Simulation summary

According to PBE0-D3(BJ)//ωB97X-D3(BJ), the gas-phase dissociative ionization e⁻ + SnMe3(OPh) → SnMe2(OPh)⁺ (rearranged) + CH3 + 2 e⁻ (remark: not checked against measurements) has a thermochemical threshold energy at 0 K of 9.31 eV. According to HSE06 on r2SCAN+rVV10 geometries, cubic zinc-blende GaN with 6.25% of the cations substituted by Zn and 2.08% by Mo (fully relaxed, single Ga44Zn3MoN48 SQS) (remark: not checked against measurements) has a highest filled level relative to the wurtzite phase's (aligned at the anions) of -0.11 eV and a lowest empty level relative to the wurtzite phase's (aligned at the anions) of 0.23 eV. At the PBE0-D3(BJ)//ωB97X-D3(BJ) level, the gas-phase dissociation PbS2 → PbS + S (remark: not checked against measurements) shows a bond dissociation energy at 0 K of 1.87 eV. At the HSE06 level, a nitrogen–fluorine defect pair (N_O–F_i) in monoclinic HfO2 (charge -1, spin 1/2, on the O site with 3 Hf at a mean 2.08 Å, about C1 symmetry, nucleus: F with 1 N at 2.15 Å, 3 Hf at 2.20 to 2.57 Å and 3 O at 2.34 to 2.46 Å, part of the defect, 2.15 Å from the atom with the most spin) (remark: this charge is never the stable one) shows a net spin on the atom (in its Voronoi cell) of 0.083 electrons, a net s spin on the atom (in its PAW sphere) of 0.006 electrons and a net p spin on the atom (in its PAW sphere) of 0.067 electrons. According to transition-state theory on optB88-vdW//r2SCAN+rVV10 (no better than guessing on published processes), the initial uptake of (1-ethyl-1,4-cyclohexadiene)(ethylbenzene)ruthenium with no inhibitor on clean ruthenium (0001) versus OH-terminated amorphous TiO2 (4.1 OH/nm²) (precursor pressure of 10 Pa) (remark: r2SCAN+rVV10 missed its lab check on sticking probabilities; first steps on ideal surfaces, not a film's selectivity; one patch of a glass that a learned potential made; the limits are for a further step that takes 1 s or no time; this approach missed its lab check on selectivity; uptake on Ru(0001) may be too high; uptake on TiO2 is rough) has a lower limit of log10 of the uptake rate on Ru(0001) over that on TiO2 (250 °C) of 0.0, a lower limit of log10 of the uptake rate on Ru(0001) over that on TiO2 (350 °C) of 0.3, a upper limit of log10 of the uptake rate on Ru(0001) over that on TiO2 (250 °C) of 4.2 and a upper limit of log10 of the uptake rate on Ru(0001) over that on TiO2 (350 °C) of 5.8. According to a collision-limit estimate on r2SCAN-D4//PBE0-D3(BJ), the gas-phase reaction SnCl3(OMe) → SnCl2(OMe) + Cl (remark: not checked against measurements) has a log10 of an upper bound on the high-pressure rate constant in s⁻¹ (200 °C) of -20.2, a log10 of an upper bound on the high-pressure rate constant in s⁻¹ (300 °C) of -13.6 and a log10 of an upper bound on the high-pressure rate constant in s⁻¹ (400 °C) of -9.0. According to TASK, LuIr3B2 (P6/mmm, No. 191) (remark: not checked against measurements; the lattice has imaginary phonons at 295 K in one or more functionals) has a Fermi surface area summed over both spins of 20.2 Å⁻², a mean Fermi velocity of 6.67 ×10⁵ m/s and a density of states at the Fermi level of 0.278 states/(eV atom). According to r2SCAN with a full core hole, an O atom (neighbours Zn at 2.00 Å (which has 4 O), Zn at 2.06 Å (5 O), In at 2.12 Å (6 O), In at 2.36 Å (6 O)) in amorphous oxide of In and Zn in the atomic ratio 1:1 (no defects, quench #1, broadening = 1 eV, energy calibrated to expt. ZnO peak) (remark: such values missed their lab check; a learned potential made the glass) has an onset of the O K-edge absorption (where the cross-section reaches 0.25 Mb) of 531.78 eV, a centroid of the O K-edge absorption (over 528 to 548 eV) of 538.26 eV, a peak energy of the O K-edge absorption (1st of 2 peaks) of 534.2 eV and a peak energy of the O K-edge absorption (2nd of 2 peaks) of 536.4 eV. According to scalar-relativistic CCSD(T), a pair of neutral He and Cu atoms in vacuum (lowest-lying state found, measured from the free-atom dissociation limit) (remark: not checked against measurements) has an interaction energy (0.6 Å apart) of 70.53 eV, an interaction energy (0.7 Å apart) of 41.80 eV, an interaction energy (0.8 Å apart) of 24.84 eV, an interaction energy (0.9 Å apart) of 14.72 eV, an interaction energy (1 Å apart) of 8.740 eV and an interaction energy (1.1 Å apart) of 5.254 eV. At the PBEsol on HSE06 geometries level, B on Ge's site next to a vacancy of Si in zinc-blende SiGe (F-43m) (an ordered alloy, charge 0, spin 1/2, about Cs symmetry, nucleus: Si with 4 Ge at 2.40 to 2.41 Å, 6.06 Å from the atom with the most spin) (remark: the isotropic part lacks core polarization) shows an isotropic ²⁹Si hyperfine coupling a of -13.4 MHz and an axial ²⁹Si hyperfine coupling b (A∥ = a + 2b) of -1.34 MHz. At the DD-r2SCAN level, O on N's site next to O on N's site in Si2N2O (Cmc21) (in its lowest form at each charge) (remark: not checked against measurements) shows a relaxation volume (charge -2, Fermi level at the valence band top) of 10.5 Å³, a relaxation volume (charge -2, Fermi level at the conduction band bottom) of -9.8 Å³, a slope of the formation energy with tensile biaxial strain in the (001) plane (charge -2, Fermi level at the valence band top) of -102 meV/% and a slope of the formation energy with tensile strain under uniaxial stress along [100] (charge -2, Fermi level at the valence band top) of -7 meV/%. At the transition-state theory on HSE06-D3(BJ)//r2SCAN+rVV10 level, MoO2Cl2 adsorbed on a full inhibitor layer of butanethiol (bound by BuSH + OH* → C4H9S* + H2O; 3.0 per nm²) on hydroxylated monoclinic ZrO2(-111), with 4.5 bridging OH per nm² (1.33 nm² cell, gas at 10 Pa) (remark: not checked against measurements; with estimated vibrations) shows a log10 of the equilibrium fractional coverage by the intact molecule, ignoring reactions (400 °C) of 0.0. At the r2SCAN level, an O atom (bonded to 2 In and 1 Ga; 2.97 Å from the defect) at an O vacancy (charge 0; the missing O was bonded to 2 Ga and 1 Zn; nearest metals Ga at 1.4 Å, Ga at 1.5 Å, Zn at 2.8 Å, In at 2.9 Å and In at 3.4 Å) in glassy InGaZnO4 (remark: such values missed their lab check; a learned potential made the glass; includes a lasting rearrangement of the glass) shows a quadrupole coupling C_Q of ¹⁷O of 5.78 MHz and a field-gradient asymmetry η of 0.36. At the ωB97M-V without VV10//ωB97X-D3(BJ) level, gaseous RhCp(PH3) (name: (cyclopentadienyl)(phosphine)rhodium) (remark: not checked against measurements; a ground state's spin is unsure) shows a mean static electronic polarizability of 18.1 Å³. At the r2SCAN-D4//ωB97X-D3(BJ) level, dissociative electron capture by gaseous GeCl2Br2 to give GeClBr2 + Cl⁻ (remark: not checked against measurements) shows a thermochemical threshold energy at 0 K of 0.02 eV. According to RPBE, the Si vacancy on Ni/Si-terminated fluorite NiSi2(331) (ideal cut, lowest-energy termination) (remark: the same calculation in r2SCAN missed its lab check on pure metals' adatoms; which defect holds an off-stoichiometry is unsure; this ideal face wouldn't be stable in equilibrium) has an activation energy of diffusion, formation plus migration (along [-110], stoichiometric crystal at 300 °C) of 1.67 eV and an activation energy of diffusion, formation plus migration (across [-110], stoichiometric crystal at 300 °C) of 2.31 eV. According to optB88-vdW//r2SCAN+rVV10, tetrakis(ethylmethylamido)hafnium adsorbed on a full inhibitor layer of butanethiol (bound by BuSH → C4H9S* + ½ H2; 6.1 per nm²) on Cu(111) (clean surface) (1.48 nm² surface unit cell) (remark: not checked against measurements) has a molecular adsorption energy (negative if bound) of -0.84 eV. According to rev-vdW-DF2 on r2SCAN+rVV10 geometries, one Kr atom in hydrogenated amorphous silicon carbide (SiC:H) with 42% H (modelled as Si40C44H60) (at one cell's lowest site, centred 2.27 Å from the nearest atom of the undisturbed glass, closest contact Kr to H 2.40 Å) (remark: not checked against measurements; the glass is a bond-switching model) has a solution energy (from the free gas, negative if bound) of 0.28 eV. At the r2SCAN-D4//ωB97X-D3(BJ) level, the GeCl4···N2H4 precursor complex on the gas-phase protolysis pathway to GeCl3NHNH2 + HCl (S = 0) (remark: not checked against measurements) shows an enthalpy at 298 K relative to the separated reactants of -45.5 kJ/mol. At the PBEsol (partly with r2SCAN force constants) + T-matrix and Boltzmann transport level, a substitutional nitrogen dopant in cubic diamond (C) (charge state -1, free-carrier scattering neglected) (remark: the same calculation in r2SCAN missed its lab check on dopants that give free carriers; from a small supercell, whose images affect the defect strongly) shows a threshold defect concentration (lowering the lattice thermal conductivity at 300 K by 10%) of 3.7e+18 cm⁻³ and a threshold defect concentration (lowering the lattice thermal conductivity at 300 K by 50%) of 5.7e+19 cm⁻³. At the ωB97M-V//ωB97X-D3(BJ) level, the reaction Ag(PF3)(g) → Ag(g) + PF3(g) (remark: not checked against measurements) shows a bond dissociation energy at 0 K of 0.04 eV. At the rev-vdW-DF2 level, adsorbed CH3OH on Si-terminated C54-TiSi2(111) (remark: this method missed its lab check) shows an adsorption energy (negative if bound) of -0.48 eV and a formation energy (against CH4(g), H2O(g) and H2(g)) of 0.69 eV. At the r2SCAN with spin–orbit coupling + Boltzmann transport with a constant mean free path level, C15 TaV2 (Fd-3m) (r2SCAN structure) (remark: the same calculation in r2SCAN missed its lab check) shows an apparent carrier density from the size of the mean Hall coefficient at 295 K of 3.14 ×10²² cm⁻³ and a Hall mobility at 295 K per nm of mean free path of 1.85 cm²/(V s). According to ωB97X-D3(BJ), gaseous Zn(SiCl2CH3)(CH3) has a dipole moment of 2.68 D.